Calculated properties

[DFT-r2SCAN] TlCoNbSe3 [P21/m]: thallium 6s occupation number per atom = 1.9, VBM-referenced center of mass of the occupied Tl 6s partial DOS = -5.58 eV, thallium 6p occupation number per atom = 1.0, cobalt 3d occupation number per atom = 7.7, VBM-referenced center of mass of the occupied Co 3d partial DOS = -2.31 eV, niobium 4d occupation number per atom = 4.1
[r2SCAN+U] TlPuAs2O8 [C2/m]: thallium 6s occupation number per atom = 1.9, VBM-referenced center of mass of the occupied Tl 6s partial DOS = -1.84 eV, thallium 6p occupation number per atom = 0.4, VBM-referenced center of mass of the occupied Tl 6p partial DOS = -2.31 eV, plutonium 6d occupation number per atom = 1.5, VBM-referenced center of mass of the occupied Pu 6d partial DOS = -3.89 eV
[DFT-r2SCAN] NiGdGe3 [Cmmm]: gadolinium 5d occupation number per atom = 2.3, E_F-referenced center of mass of the occupied Gd 5d partial DOS = -2.90 eV, gadolinium 4f occupation number per atom = 7.1, E_F-referenced center of mass of the occupied Gd 4f partial DOS = -5.43 eV, nickel 3d occupation number per atom = 8.9, E_F-referenced center of mass of the occupied Ni 3d partial DOS = -2.51 eV
[DFT-r2SCAN] Rh5Fe2Ge [Pbam]: germanium 4p occupation number per atom = 2.8, E_F-referenced center of mass of the occupied Ge 4p partial DOS = -4.63 eV
[r2SCAN+U] MoCrLaO6 [P-31c]: molybdenum 4d occupation number per atom = 3.2, VBM-referenced center of mass of the occupied Mo 4d partial DOS = -5.33 eV, oxygen 2p occupation number per atom = 4.8, VBM-referenced center of mass of the occupied O 2p partial DOS = -3.33 eV
[r2SCAN+rVV10] CeLaO2Br2 [P4mm]: cerium 4f occupation number per atom = 1.2, VBM-referenced center of mass of the occupied Ce 4f partial DOS = -0.49 eV, oxygen 2p occupation number per atom = 4.7, VBM-referenced center of mass of the occupied O 2p partial DOS = -4.49 eV, bromine 4p occupation number per atom = 5.4, VBM-referenced center of mass of the occupied Br 4p partial DOS = -4.48 eV
[DFT-r2SCAN] Ac5As2O10Cl [C2/m]: arsenic 4p occupation number per atom = 1.8, VBM-referenced center of mass of the occupied As 4p partial DOS = -3.53 eV, oxygen 2p occupation number per atom = 4.7, VBM-referenced center of mass of the occupied O 2p partial DOS = -2.00 eV, chlorine 3p occupation number per atom = 5.4, VBM-referenced center of mass of the occupied Cl 3p partial DOS = -2.33 eV
[DFT-r2SCAN] Ti10Si3As3 [P-62m]: titanium 3d occupation number per atom = 3.0, E_F-referenced center of mass of the occupied Ti 3d partial DOS = -1.89 eV, silicon 3p occupation number per atom = 3.2, E_F-referenced center of mass of the occupied Si 3p partial DOS = -3.24 eV, arsenic 4s occupation number per atom = 1.5, E_F-referenced center of mass of the occupied As 4s partial DOS = -12.42 eV